First-principles data

thallium barium tantalum oxide (TlBa₂TaO₆) in R3̄, #148 by r2SCAN -> magnetic moment 0.00 μB per atom